First-principles data

cobalt vanadium oxide CoV2O6 [#14] by r2SCAN+U => B/G 2.35, longitudinal acoustic velocity 6.42 km s⁻¹, transverse speed of sound 3.35 km s⁻¹, mean sound velocity vm 3.74 km s⁻¹, characteristic Debye temperature Θ 512 K, κ_min 1.5 W/mK
potassium lanthanum yttrium oxide K3La2YO6 [#12] by r2SCAN => r²SCAN energy gap without spin-orbit interaction 4.22 eV